Calculated properties

interstitial H near the interface of amorphous HfO2 on amorphous Al2O3 (2.7 Å into the amorphous HfO2 from interface 1, bonded to 1 O at charge +1, bonded to 2 Hf at charge -1) was studied in r2SCAN (remark: one site in one model; shallow levels aren't counted; includes a wider rearrangement of the stack; its depth differs with its charge), where its stable charge with the Fermi level at the VBM of amorphous HfO2 equals 1 e and its stable charge with the Fermi level at the CBM of amorphous HfO2 equals -1 e.